When RbF (Fm-3m) is measured, the electronic permittivity is 1.9 (table mostly at 300 K). When rubidium fluoride (P6_3/mmc) is calculated with r2SCAN, the optical dielectric constant calculated with r2SCAN is 1.83. When ordered Ge0.1Si0.9 (I-4) is calculated with r2SCAN, the bulk elastic modulus is 95 GPa.